Computed values

Calculations on OsLa3O7 [Cmcm] with DFT (r2SCAN) (remark: without LO-TO splitting) yield a highest optical phonon frequency at Γ of 755 cm⁻¹.

Calculations on electrons in Sr3Ga2As4 [C2/c] with r²SCAN with spin–orbit coupling (remark: The undoped crystal's own electrons and holes change the coefficient by 10 μV/K or more up to 10¹⁸ per cm³ at 900 K, and the second set's often at heavier doping and lower temperature too. Those values hang on the gap, and on giving electrons and holes the same relaxation time. r2SCAN usually makes a gap too narrow. HSE06 gives these bands a gap of 1.31 eV) yield a Seebeck coefficient α for a doping density of 1e+18/cm³ at 900 K of -648 μV K⁻¹, a Seebeck coefficient α for a doping density of 1e+19/cm³ at 900 K of -479 μV K⁻¹, a Seebeck coefficient α for a doping density of 1e+20/cm³ at 900 K of -291 μV K⁻¹ and a Seebeck coefficient α for a doping density of 1e+21/cm³ at 900 K of -136 μV K⁻¹.

Calculations on NbV2C2 [R-3m] with DFT (r2SCAN) yield an rms Fermi velocity of 0.44 ×10⁶ m/s, an electron–phonon coupling-weighted log-average phonon energy ħω_log of 34 meV, a root-mean-square phonon energy ħω_2 weighted by electron–phonon coupling of 46 meV, a product λ⟨ω²⟩ of electron-phonon coupling strength and mean-square phonon energy of 820 meV², a median phonon energy weighted by α²F(ω)/ω of 30 meV and an energy of the highest-frequency phonon mode of 86 meV.

Calculations on fingerite (V6Cu11O26) (at 300 K) with DFT (r2SCAN) yield a phonon frequency below which 50% of the heat is carried of 44 cm⁻¹ and a phonon frequency below which 90% of the heat is carried of 177 cm⁻¹.

With DFT (r2SCAN), we obtain for Bi 4f in zavaritskite (BiOF) [P4/nmm] (reference: bismuth, in space group 166) an EB measured from E_VBM of 157.11 eV, a core-level shift (CLS) of 0.11 eV, a core-level binding energy shift due to initial-state effects of -1.34 eV and a final-state part of the XPS binding energy shift of 1.45 eV.

Calculations on PdP2 [C2/c] with r²SCAN with spin–orbit coupling (remark: The undoped crystal's own electrons and holes change the coefficient by 10 μV/K or more up to 10¹⁸ per cm³ at 600 K and up to 10¹⁹ at 900 K, and the second set's often at heavier doping and lower temperature too. Those values, of which some even have their sign reversed, hang on the gap, and on giving electrons and holes the same relaxation time. r2SCAN usually makes a gap too narrow. HSE06 gives these bands a gap of 0.99 eV) yield an intrinsic carrier concentration at 300 K of 7.3e+14 per cm³, an intrinsic carrier concentration at 600 K of 5.2e+17 per cm³ and an intrinsic carrier concentration at 900 K of 6.7e+18 per cm³.

Calculations on LaGa3B4O12 [R32] (at 600 K) with DFT (r2SCAN) yield a frequency below which phonons contribute 50% of κL in 100 nm grains of 94 cm⁻¹ and a frequency below which phonons contribute 90% of κL in 100 nm grains of 280 cm⁻¹.

With DFT (r2SCAN), we obtain for Al2YGe2 [P-3m1] a linear strain along a (%) per 1% increase in volume of 0.36 and a relative change in cell parameter c (%) for a relative volume change of 1% of 0.28.

With r²SCAN with spin–orbit coupling, we obtain for electrons in Ba2SnOF6 [Cc] a maximum power factor per unit relaxation time (PF/τ) at 300 K of 3.4 ×10¹⁰ W/(m K² s), a maximum power factor per unit relaxation time (PF/τ) at 600 K of 9.3 ×10¹⁰ W/(m K² s) and a maximum power factor per unit relaxation time (PF/τ) at 900 K of 16 ×10¹⁰ W/(m K² s).

Calculations on PbO [Pmn21] with r²SCAN+rVV10 and r²SCAN yield a Fröhlich polaron coupling constant for holes of 2.72, a hole polaron stabilization energy of 132 meV, a polaron-renormalised hole mass of 3.2 m0 and an average energy of the polar longitudinal-optic modes of 46 meV.

With DFT (r2SCAN), we obtain for Na4P2S6 [C2/m] a F_vib including zero-point energy at 50 K of 43 meV per atom, a F_vib including zero-point energy at 100 K of 40 meV per atom, a F_vib including zero-point energy at 200 K of 24 meV per atom, a F_vib including zero-point energy at 298 K of -2 meV per atom, a F_vib including zero-point energy at 600 K of -121 meV per atom and a F_vib including zero-point energy at 1000 K of -337 meV per atom.

With DFT (r2SCAN), we obtain for AlBiTeO6 [P312] a constant-volume specific heat capacity at 298 K of 0.354 kJ/(kg K).